Cd3Zn2S5, (100) film, about 8 Å thick ({110} on the underlying cubic axes) by SCAN+rVV10 -> electron affinity 3.9 eV
NaMgLaWO<sub>6</sub> (C2/m), substitutional strontium impurity at the sodium site, on 1 of 4 sublattice sites by r2SCAN -> substitution energy -1.3 eV
ordered InP<sub>0.4</sub>As<sub>0.2</sub>Sb<sub>0.4</sub> (I-4m2) by r2SCAN -> lattice constant a 4.388 Å, lattice constant c 31.00 Å
Ag<sub>2</sub>TcBr<sub>6</sub> (R-3), isolated sheet, 2L by optB88-vdW -> work function 5.9 eV
B3PAsSb (Cm), (010) surface, 6.8 Å film by MS1 (remark: doubtful: it includes the strain energy of another functional's geometry) -> surface energy 1.4 J/m2
TaSi2C3 (Cm), Sc substituting for Ta (site 2 of 2), 1 in 6 by LDA (remark: doubtful: it includes the strain energy of another functional's geometry) -> substitution energy -1.1 eV
AgInSe<sub>2</sub> (AISe) (R-3m), substitutional nickel impurity at the silver site, on 1 of 7 sublattice sites by r2SCAN+rVV10 (remark: doubtful: the moment doesn't fit the electron count, so bands are partly filled on this k-mesh) -> net spin moment of the cell 2.014 μB, largest spin moment on one atom 1.391 μB
RbBeF<sub>3</sub> (P2<sub>1</sub>2<sub>1</sub>2<sub>1</sub>), (001) face, t<sub>film</sub> = 12.5 Å by HSEsol -> calculated smallest direct gap 8.399 eV
K<sub>2</sub>UO<sub>4</sub> (potassium monouranate) (I4/mmm), (001) face, t<sub>film</sub> = 13.2 Å by PBEsol -> ionization potential 4.0 eV
TaIrSi (Pnma), substitutional lead impurity at the iridium site, on 1 of 8 sublattice sites by vdW-DF3-opt1 -> density of states within about 0.4 eV of the Fermi level 0.448 states/eV per atom
HfZrCTe (P6<sub>3</sub>mc), neutral interstitial hydrogen atom, 32-atom host supercell by HISS -> density of states within about 0.4 eV of the Fermi level 0.215 states/eV per atom
Mg<sub>7</sub>InSn<sub>2</sub> (I4/mmm), (100) face, t<sub>film</sub> = 9.6 Å by r2SCAN+D3(BJ) -> density of states within about 0.2 eV of the Fermi level 0.250 states/eV per atom
ZrWTa<sub>2</sub>C<sub>4</sub> (P-1) by HSE06 -> calculated band gap 0.0 eV
Ta3Pd (Cmmm), (100) surface, 5.2 Å film by HSE12s -> density of states within about 0.2 eV of the Fermi level 0.808 states/eV per atom
ordered Ba<sub>0.5</sub>Ca<sub>0.5</sub>Au<sub>5</sub> (Pmmm), neutral interstitial oxygen atom, 24-atom host supercell by PBEsol -> density of states within about 0.4 eV of the Fermi level 0.293 states/eV per atom
Cu<sub>8</sub>Sb, film, in (110) orientation,, roughly 11 angstroms thick by HISS -> density of states within about 0.2 eV of the Fermi level 0.219 states/eV per atom
Fe<sub>6</sub>Co<sub>2</sub>PdNi<sub>3</sub> (P2/m) by PBEsol -> lattice constant a 5.017 Å, lattice constant b 3.563 Å, lattice constant c 7.894 Å
Ag<sub>3</sub>Cu<sub>4</sub> (R-3m) by PBEsol -> formation energy 0.1 eV/atom
RbBeI3 (C2/m), neutral Rb vacancy, 30-atom cell by r2SCAN -> net spin moment of the cell 1 μB, largest spin moment on one atom 0.065 μB
ordered Ni<sub>4</sub>Zn<sub>1.5</sub>Hg<sub>1.5</sub>Ge (Amm2) by PET-OMat-S (machine-learned potential) -> volume 14 Å³/atom
Ag<sub>3</sub>Cu (R-3m) by PBEsol -> bulk modulus 127 GPa
Hf<sub>6</sub>CoSe<sub>2</sub> (P31m), substitutional tellurium impurity at the selenium site, on 1 of 6 sublattice sites by r2SCAN -> substitution energy 0.9 eV
Pd<sub>8</sub>SbP<sub>2</sub> (C2/m), (100) face, t<sub>film</sub> = 7.1 Å by r2SCAN+SOC -> work function 4.7 eV
MoVS<sub>4</sub>, isolated sheet by r2SCAN -> density of states within about 0.4 eV of the Fermi level 0.495 states/eV per atom
C54 TiGe2 (Fddd), (001) surface, 10.9 Å film by PET-OMat-S (machine-learned potential) -> surface energy 1.3 J/m2
TaIr (I4<sub>1</sub>/amd), (101) face, t<sub>film</sub> = 10.6 Å by HSE06 -> density of states within about 0.2 eV of the Fermi level 0.504 states/eV per atom
CrIrCo<sub>2</sub> (Cmcm), (001) face, t<sub>film</sub> = 4.0 Å by HSE06 -> magnetic moment 1.9 μB/atom
Zr<sub>3</sub>VN (C2/m) by PBEsol+DMFT -> largest lasting moment of a d shell in the paramagnet 0.322 μB, largest instantaneous moment of a d shell 1.879 μB, mass enhancement of the quasiparticles 1.151
Zr<sub>2</sub>MoN<sub>3</sub> (C2/m), (100) face, t<sub>film</sub> = 5.7 Å by BEEF-vdW -> density of states within about 0.2 eV of the Fermi level 0.353 states/eV per atom
Ru<sub>7</sub>Rh<sub>5</sub> (P3m1), substitutional iron impurity at the rhodium site (site 4 of 5), 20% Fe-doped by r2SCAN -> density of states within about 0.4 eV of the Fermi level 1.001 states/eV per atom, spin polarisation near the Fermi level -5.85 %, net spin moment of the cell 2.648 μB, largest spin moment on one atom 3.058 μB
Ti<sub>2</sub>PdN (R-3m), neutral palladium vacancy, 28-atom cell, chemical potentials of the pure elements by r2SCAN+SOC (remark: doubtful: it includes the strain energy of another functional's geometry) -> formation energy 2.8 eV
ScNbFeGe<sub>2</sub> (C2/m) by HISS+SOC -> calculated band gap 0.0 eV